Simulation summary

* orthorhombic AlZnRbF6 (Imma): r2SCAN volume per atom 14.0 A^3/atom